Calculated properties

In2CuAgTe4 (space group I-42m), T = 300 K | r²SCAN+rVV10 | lattice thermal conductivity (a): 3.1 W/(m K) | lattice thermal conductivity (b): 3.1 W/(m K) | lattice thermal conductivity (c): 2.8 W/(m K)
wurtzite-derived BeSiN2 | r²SCAN | highest phonon frequency: 1105 cm-1 | highest longitudinal phonon frequency at gamma: 1105 cm-1 | mean phonon frequency: 632 cm-1 | Debye temperature of the mean phonon frequency: 1212 K | widest phonon gap: 0 cm-1 | zero point energy: 117.5 meV/atom
TiNbP3O12 (space group R3c) | HSE | electronic permittivity: 3.24 | refractive index: 1.80 | birefringence: 0.042 | reflectance below the gap: 0.082 | electronic polarisability: 24.1 Å³ per formula unit
Bi2Sb2S3 (space group R-3m) | r²SCAN+rVV10 | vibrational free energy (50 K): 23 meV/atom | vibrational free energy (100 K): 16 meV/atom | vibrational free energy (200 K): -10 meV/atom | vibrational free energy (298 K): -47 meV/atom | vibrational free energy (600 K): -206 meV/atom | vibrational free energy (1000 K): -477 meV/atom